Compound & Case & Method & Remark & Electron-impact TICS at 50 eV [Å²] & Electron-impact TICS at 70 eV [Å²] & Electron-impact TICS at 100 eV [Å²] & Electron-impact TICS at 200 eV [Å²] & Electron-impact TICS at 500 eV [Å²] & Electron-impact TICS at 1000 eV [Å²] \\
\hline
gaseous Zr(OMe)2 & name: dimethoxozirconium & binary-encounter-Bethe (BEB) theory on G0W0 levels//ωB97X-D3(BJ) & not checked against measurements; a ground state's spin is unsure; spin-contaminated & 15.4 & 16.0 & 15.5 & 12.3 & 7.26 & 4.41 \\